With transition-state theory on optB88-vdW//r2SCAN+rVV10 (no better than guessing on published processes), we obtain for the initial uptake of RuO4 with no inhibitor on clean Ir(111) compared with amorphous SiO₂ with an OH density of 4.1 nm⁻² (precursor partial pressure 10 Pa) (remark: r2SCAN+rVV10 missed its lab check on sticking probabilities; first steps on ideal surfaces, not a film's selectivity; one patch of a glass that a learned potential made; the limits are for a further step that takes 1 s or no time; the slab has a lower form; this approach missed its lab check on selectivity; uptake on Ir(111) may be too high) a lower bound on log10(r_uptake on Ir(111) / r_uptake on SiO₂) at 150 °C of 10.1, a lower bound on log10(r_uptake on Ir(111) / r_uptake on SiO₂) at 250 °C of 9.0, a lower bound on log10(r_uptake on Ir(111) / r_uptake on SiO₂) at 350 °C of 8.2, a maximum log10 ratio of uptake rates, Ir(111) over SiO₂, at 150 °C (upper bound) of 22.2, a maximum log10 ratio of uptake rates, Ir(111) over SiO₂, at 250 °C (upper bound) of 21.1 and a maximum log10 ratio of uptake rates, Ir(111) over SiO₂, at 350 °C (upper bound) of 20.3.